| compound | space group | case | functional | density of electronic states g(E) within roughly 0.4 eV on either side of the Fermi level [states/eV per atom] |
|---|---|---|---|---|
| monoclinic Hf$_{2}$Ti$_{4}$C$_{3}$N$_{3}$ | C2 | - | r²SCAN | 0.295 |
| tetragonal ZrNi$_{4}$As$_{2}$ | P4$_{2}$/mnm | Al at the Ni position (Al$_{Ni}$), 12.5% Al | GGA-PBEsol | 0.567 |
| hexagonal La$_{2}$Pt$_{4}$Ga$_{3}$Al$_{3}$ | P6/mmm | - | GGA-PBE | 0.397 |
| cubic SrIr$_{2}$ | Fd$\bar{3}$m | neutral Ir vacancy defect (v$_{Ir}$), 24-atom cell | r²SCAN | 0.842 |